First-principles data

## MgYPt2 (space group Fm-3m), neutral Pt vacancy, 32-atom cell
DFT (PBEsol) results
density of states within about 0.4 eV of the Fermi energy: 0.452 states/eV per atom

## Sr2CaAg6, (10-10) film, about 7 Å thick ({11-20} on the underlying hexagonal axes), with Cd for the outermost Ag
HSEsol results
calculated VBM–CBM gap: 0.00 eV

## V₄C₃ (112̄0) surface (space group No. 166), film thickness 7.2 Å
DFT-LDA results
density of states within about 0.2 eV of the Fermi energy: 0.746 states/eV per atom

## SrCaY₄O₈ (space group No. 216)
LAK results
directionally averaged hole effective mass (harmonic mean): 1.674 m₀

## Cs2Cd2AsBi (space group P4mm), Ga substituting for Cd, 1 in 8
r2SCAN meta-GGA results
density of states within about 0.4 eV of the Fermi energy: 0.085 states/eV per atom

## Mg₂Cd₃Zn₃O₈ (space group No. 6), V_O⁰ (site 2 of 8), 32 atoms per supercell
DFT-LDA results
calculated maximum gap around the Fermi energy: 0.469 eV
calculated HOMO-LUMO gap: 0.469 eV

## infinite-layer SrCuO₂ (space group No. 123), Si_Cu, 1/8 substitution
HSE06 hybrid DFT results
remark: doubtful: the cell isn't fully relaxed
density of states within about 0.4 eV of the Fermi energy: 0.161 states/eV per atom

## Y₂IrRh₃Ge₄ (space group No. 21), Bi_Ge (next to 1 Ge and 4 Rh), 1/12 substitution
TM results
remark: doubtful: it includes the strain energy of another functional's geometry
substitution energy E_sub: 2.09 eV